Simulation summary

At the DFT (PBEsol) level, MgCd2SSe2 in Immm shows a formation enthalpy of -0.7 eV/atom.